Computed values

With GGA-PBEsol, we obtain for the Al₃Ni(111) surface in Pm3̄m, no. 221 (t_film = 6.7 Å) a density of states within about 0.2 eV of the Fermi level of 0.475 states/eV per atom.
With r2SCAN meta-GGA, we obtain for HgZn5S4Se2 in Cm a volume of 21.5 Å³/atom.
With GGA-PBE, we obtain for the (100) surface of Ag2Na2OTe in Cmm2 (16.3 Å film) a mean distance to the nearest neighbour of 2.208 Å, a distance between the film's outermost nuclei of 12.36 Å and a shortest distance between two atoms of 2.054 Å.
Calculations on the Pb₃C₂Ge(112̄0) surface in P3m1, no. 156 (t_film = 6.0 Å) with PET-OMat-S (machine-learned potential) yield a surface energy of -0.22 J/m2.
Calculations on ordered Hf₀.₂₅Zr₀.₇₅O₂ in I4̄2m, no. 121 with GGA-PBEsol yield a volume of 11.0 Å³/atom.
With optB86b-vdW, we obtain for P substituting for Ge (next to 2 Si and 2 Sn) in SnSi2Ge3 in I-4m2 (under +1% of biaxial strain in the (001) plane, 1 in 15) a calculated gap between filled and empty levels of 0.000 eV.
With r²SCAN+D4, we obtain for a sheet of In3GaTe2Se2 in Cm (2 layers) (remark: doubtful) an ionization energy of 5.54 eV.
Calculations on the (11-20) surface of TaMoCN in P-6m2 (7.2 Å film) with GGA-PBE yield a work function of 3.41 eV.
With SCAN, we obtain for the neutral P vacancy in SrSnP in P4/nmm, no. 129 (supercell of 24 atoms) a density of states within about 0.4 eV of the Fermi level of 0.243 states/eV per atom.
Calculations on Al at the Pb position in TlPbI₃ in Cmcm, no. 63 (1/6 substitution) with r2SCAN meta-GGA yield a lattice constant a of 4.621 Å, a lattice constant b of 15.16 Å, a lattice constant c of 11.80 Å, a mean distance from the doped site to its 6 nearest neighbours of 2.974 Å and a change in volume per atom of -2.478 %.
With r²SCAN+rVV10, we obtain for N at the O position in Cu₂O in Pn3̄m, no. 224 (1/8 substitution) (remark: doubtful: it includes the strain energy of another functional's geometry) a substitution energy of 2.61 eV.
Calculations on a sheet of ZrSnSe4 in P2/m (2 layers) with PW91 yield a density of states within about 0.2 eV of the Fermi level of 0.233 states/eV per atom.
With GGA-PBE, we obtain for the ZrOS(001) surface in P2₁3, no. 198 (t_film = 5.7 Å) an ionization energy of 5.54 eV.
With HSE06 hybrid DFT, we obtain for InGa3AlP5 in R3m a calculated band gap of 1.96 eV.
Calculations on the GaBAs₂(112̄0) surface in R3m, no. 160 (t_film = 5.5 Å) with RPBE (remark: doubtful: it includes the strain energy of another functional's geometry) yield a surface energy of 0.40 J/m2.
With HSE06@PBE, we obtain for the GaCl₂(001) surface in Pnna, no. 52 (t_film = 14.2 Å) an electron affinity of 2.94 eV.